Simulation summary

tetragonal RuNiScSi₂ (No. 119)
functional: r²SCAN
stiffness coefficient c11: 258 GPa
stiffness coefficient c12: 139 GPa
stiffness coefficient c13: 107 GPa
stiffness coefficient c33: 299 GPa
stiffness coefficient c44: 84.3 GPa
stiffness coefficient c66: 123 GPa

tetragonal Pt₉HfMg₂ (No. 123)
functional: r²SCAN
stiffness coefficient c11: 312 GPa
stiffness coefficient c12: 172 GPa
stiffness coefficient c13: 174 GPa
stiffness coefficient c33: 307 GPa
stiffness coefficient c44: 118 GPa
stiffness coefficient c66: 119 GPa

orthorhombic Sn₂Pd₂Rh (No. 36)
functional: r²SCAN
perceptual lightness L*: 77
a* coordinate in CIELAB color space: -1
yellowness (b*): 4
C*ab: 4

Pd7Ag (Fm-3m)
functional: r²SCAN
volume per atom: 15.2 Å³/atom

monoclinic Au₄MnHf (No. 12)
functional: r²SCAN
remark: metallic, and in good metals electrons carry most of the heat
Pugh's ductility index (B/G): 3.17
longitudinal acoustic velocity: 3.60 km s⁻¹
vt: 1.70 km s⁻¹
mean sound velocity vm: 1.91 km s⁻¹
TD: 218 K
minimum lattice thermal conductivity: 0.57 W/(m·K)

rhombohedral Fe₄CuLa₃Sr₂O₁₅ (No. 166)
functional: r2SCAN+U
average Bader volume of Sr: 15.3 Å³
average Bader volume of La: 17.6 Å³
average Bader volume of Cu: 7.2 Å³
average Bader volume of Fe: 6.6 Å³
average Bader volume of O: 11.6 Å³

cubic Zn₄Ir (No. 229)
functional: r²SCAN
average Ir Bader charge: -1.26 e
average Zn Bader charge: 0.32 e

monoclinic CoSc₅ (No. 12)
functional: r²SCAN
logarithmic volume derivative of the magnetic moment: 1.11
modulus of hydrostatic compression: 60.1 GPa

cubic SnPtU (No. 216)
functional: r²SCAN
Im ε_inter at ħω = 3 eV: 9.7
Im ε_inter at ħω = 5 eV: 15

hexagonal ZnCu₂Zr (No. 194)
functional: r²SCAN
reflectivity (450 nm): 47 %
reflectivity (550 nm): 49 %
reflectivity (633 nm): 44 %
reflectivity (650 nm): 43 %

hexagonal Mn₃LaGe₂ (No. 194)
functional: r²SCAN
magnetic moment per atom: 0.52 μB per atom

triclinic C₂₉H₂₉NO₈S₂ (No. 1)
functional: r2SCAN+rVV10
elastic shear modulus: 3.5 GPa
elastic modulus (E): 9.5 GPa
Poisson ratio (ν): 0.37
crystallographic density Dx: 1.44 g cm⁻³
modulus of hydrostatic compression: 12.0 GPa
universal elastic anisotropy index: 3.9

monoclinic Ge₂W₉O₂₇ (No. 8)
functional: HSE
theoretical electronic band gap: 0.00 eV

CsRbY2S4 (P-6m2)
functional: HSE
theoretical electronic band gap: 3.22 eV

monoclinic Fe₂K₄Cs₂O₅ (No. 12)
functional: r2SCAN+U
maximum spin moment within an atomic sphere: 3.20 Bohr magnetons

orthorhombic Ru₆Ta₅Ti (No. 71), 99Ru Mössbauer spectrum
functional: r²SCAN
⟨δ⟩ relative to Ru metal: 0.01 mm/s

tetragonal InHfRh₂ (No. 139)
functional: r²SCAN
average Bader volume of Rh: 19.0 Å³
average Bader volume of Hf: 12.8 Å³
average Bader volume of In: 15.7 Å³

La6PTe3S2 (C2/m)
functional: r2SCAN+rVV10
DOS(EF): 0.38 per eV per atom

trigonal Cu₂YBa₂F₁₁ (No. 145)
functional: r²SCAN
spacing between the uppermost valence band and the next one of like spin: 0.00 eV
magnitude of the VBM offset between spin channels: 0.10 eV

tetragonal SnZn₂Pd₄Mg (No. 123)
functional: r²SCAN
average Bader volume of Mg: 5.4 Å³
average Bader volume of Pd: 19.2 Å³
average Bader volume of Zn: 12.4 Å³
average Bader volume of Sn: 15.9 Å³

monoclinic Cr₂Tl₃SbSe₆ (No. 12)
functional: r2SCAN+rVV10
Drude plasma energy ħΩ_p: 0.73 eV
root-mean-square Fermi velocity: 2.52 ×10⁵ m/s
product of resistivity and mean free path: 261 ×10⁻¹⁶ Ω m²
ħω_p,min: 0.51 eV
Drude plasma energy (maximum over directions): 0.94 eV
product of bulk resistivity and mean free path (ρ0λ) along the optimal axis: 168 ×10⁻¹⁶ Ω m²

orthorhombic Zr₂Sc (No. 63)
functional: r²SCAN
real permittivity ε′ at 633 nm: -0.41
ε2 at 633 nm: 27

triclinic Cr₃NiP₆Te₂O₂₄ (No. 1)
functional: r2SCAN+U
per-atom electron population of the occupied Te(5s) states: 1.7
occupied Te 5s band center relative to the valence band maximum: -10.43 eV
per-atom electron population of the occupied Te(5p) states: 2.0
occupied Te 5p band center relative to the valence band maximum: -5.06 eV
per-atom electron population of the occupied O(2p) states: 5.0
occupied O 2p band center relative to the valence band maximum: -3.98 eV

Tl6BrCl5 (C2/m)
functional: r2SCAN+rVV10 shifted to the HSE06 gap
energy at which direct absorption first reaches 1 per micrometre: 2.98 eV
theoretical E_onset − Eg: 0.04 eV
energy at which direct absorption first reaches 10 per micrometre: 3.94 eV
optical absorption coefficient for vertical transitions at a wavelength of 589 nm: 0.00 per μm
theoretical maximum power conversion efficiency of a 0.5 μm thick solar cell from direct absorption: 4.7 %